Computed values

A neutral V(C) center (site 1 of 5) in Al4HfZrC5 in R3m (33-atom cell) was studied in PBE, where its density of states within about 0.4 eV of the Fermi energy equals 0.151 states/eV per atom.
An In(Ca) center in CaCdF4 in R-3m (1 in 4) was studied in WC (remark: doubtful: it includes the strain energy of another functional's geometry), where its ΔE_sub equals 6.18 eV.
A (110)-oriented slab of AgCuAl2 (about 8 Å thick) was studied in LDA, where its unit-cell edge length a equals 3.918 angstrom, its unit-cell parameter b equals 7.530 angstrom, its mean NN distance equals 2.588 angstrom and its z_max − z_min of the atomic positions equals 6.195 angstrom.
Within PBE+D3(BJ), a sheet of InSbTe3 in R3m (2 layers) (remark: doubtful) is found to have an IP of 4.51 eV.
Within PBE, FeCoMnNi(110) surface in P4mm (6.1 Å film) is found to have a work function φ of 4.66 eV.
ZnSn3O4 in P4mm was studied in rev-vdW-DF2, where its V/N equals 17.7 A^3/atom.
SnSb2S2Te2(10-11) surface in R-3m (3.5 Å film) was studied in r2SCAN, where its mean NN distance equals 2.658 angstrom, its distance between the top and bottom atomic planes of the slab equals 3.443 angstrom and its shortest nearest-neighbor distance equals 2.482 angstrom.
FeNiSi4 in R-3m was studied in LDA (remark: without LO-TO splitting), where its ω_max(Γ) equals 384 1/cm.
Within r2SCAN, Mg4ZnO5(010) surface in Immm (8.4 Å film) is found to have a theoretical band-gap energy of 3.40 eV.
Within LDA, a freestanding sheet of PtS2 in P-3m1 (1 layer) is found to have an electron affinity of 4.82 eV.
Within WC, AgBiBa6N2 in P-6m2 is found to have a theoretical band-gap energy of 0.00 eV.
Within PBE, Mg4PdZn(100) surface in C2/m (15.1 Å film) is found to have a work function φ of 3.25 eV.
Within PBEsol, InScN2 in Pna21 is found to have a unit-cell edge length a of 6.107 angstrom, a unit-cell parameter b of 7.039 angstrom, a unit-cell edge length c of 5.472 angstrom, a theoretical density of 5.302 g/cm³, a mean NN distance of 2.104 angstrom and a shortest nearest-neighbor distance of 2.088 angstrom.
KSrCl3 in P4/mbm was studied in LDA (remark: doubtful: it includes the strain energy of another functional's geometry), where its ΔH_f equals -2.40 eV atom⁻¹.
Within r2SCAN, the (001) surface of Ir2SbAsS2 in P21 (17.7 Å film) is found to have an electron affinity of 4.51 eV.
The (11-20) surface of CuPt-ordered Ga2PAs in R3m (8.0 Å film) was studied in PBE0@PBE, where its theoretical smallest valence-to-conduction band gap at the same k-point equals 2.869 eV. Measurements on GaP0.5As0.5 (alloy, F-43m) find a smallest direct gap of 2.04 eV (polycrystal, 1e+17 carriers per cm³, 300 K, electroreflectance).